{"formula": "HfTiFe10", "sg": "C2/m", "xc": "DFT (PBEsol)", "remark": "doubtful: it relaxed to a cell whose proportions differ from the given one's by over 8%", "energy of mixing from TiFe5 and HfFe5 in the Cmmm structure [meV/atom]": 6.248, "Poisson's ratio (Hill average)": 0.318, "longitudinal speed of sound in a polycrystal [km/s]": 5.856, "transverse speed of sound in a polycrystal [km/s]": 3.024, "elastic Debye temperature [K]": 442.1}